Computed values

We ran LDA on r²SCAN+rVV10 geometries on an unsupported 2-cation-layer HfO$_2$ (010) slab cleaved from the antipolar Pbca phase (Miller indices referred to a 10.0 × 5.2 × 5.0 Å cell, clean surface) (remark: not checked against measurements) and found that its energy of the uncleaved crystal above the bulk monoclinic phase (space group P21/c) is 28.9 meV per cation.
We ran ωB97M-V//ωB97X-D3(BJ) on anion dissociation (RuCl₂Br⁻ → RuCl₂ + Br⁻, gas phase) (remark: not checked against measurements) and found that its 0 K dissociation energy is 2.36 eV.